Simulation summary

(001)-oriented polar orthorhombic Hf0.5Zr0.5O2 (space group Pca2_1) between short-circuited (110)-oriented tungsten electrodes, 8 cation planes thick, ordered alloy, bcc W strained to fit the film, abrupt single-domain model, polarization counted from cubic fluorite, with Mo in place of all the outermost cations and 1 O added for each outermost cation at its top interface, at the top electrode by PBEsol with a finer k-mesh on r2SCAN+rVV10 geometries (remark: the same calculation in r2SCAN+rVV10 missed its lab check; sensitive to spin; includes any change in the interface's bonding) → switching-induced shift of the electron injection barrier (P away from minus toward the electrode) 0.01 eV